Calculations on a Si atom (in I3Si; bonded to 3 I, and to N of the surface) of the adsorbed product of the step N-H* + SiI4 → N-SiI3* + HI on β-Si3N4(0001) with 6.0 NH2 and 6.0 NH per nm² (coverage 0.67 per nm²) with r2SCAN+rVV10 (remark: the product may have lower forms) yield a smallest bond length d(Si–I) of 2.46 Å, a Si-I bond length (max) of 2.48 Å, an interatomic distance of the Si-N bond (adsorbate to substrate) of 1.67 Å and a height h above the top non-H atom of the adsorbate-free slab of 1.7 Å.